Computed values

PBE0@PBE predicts that a (111)-oriented surface of vacancy-ordered double perovskite Cs2TeI6 (20.1 Å film) has an E_vac − E_VBM of 6.52 eV.

r2SCAN meta-GGA predicts that a (001)-oriented surface of rutile GeO2 (7.3 Å film) has an E_vac − E_VBM of 7.32 eV.

HSE06@PBE gives a 2D sheet of InI (No. 63) (3 layers) an E_vac − E_VBM of 5.01 eV.

DFT (PBEsol) predicts that the (010) surface of Al2InGa3Sb6 (Cm) (13.1 Å film) has an E_vac − E_VBM of 4.62 eV.

WC gives a (110)-oriented surface of B3 AlP (13.6 Å film) an E_vac − E_VBM of 5.51 eV.

r2SCAN+D4 predicts that a 2D sheet of AlCl3 (No. 12) (2 layers) has an E_vac − E_VBM of 8.21 eV.

r2SCAN+D3(BJ) gives a 2D sheet of Ga2TeSe (No. 164) (2 layers) an E_vac − E_VBM of 5.23 eV.

r2SCAN meta-GGA predicts that a (110) slab of CdGeAs2 (about 8 Å thick (on the ordered crystal's own axes)) has an E_vac − E_VBM of 5.19 eV.